Computed values

* Cs2HBr (space group R-3m, no. 166): G0W0 with the Bethe-Salpeter equation (from r2SCAN) (remark: estimated for the indirect exciton, with the direct one at 4.69 eV) calculated optical gap by G0W0 and the Bethe-Salpeter equation 4.56 eV
* Ba2HfSnO6 (space group P4/mmm): G0W0 with the Bethe-Salpeter equation (from r2SCAN) calculated optical gap by G0W0 and the Bethe-Salpeter equation 5.32 eV, energy of the lowest direct exciton by G0W0 and the Bethe-Salpeter equation 5.37 eV, calculated binding energy of the exciton that the optical gap counts 0.30 eV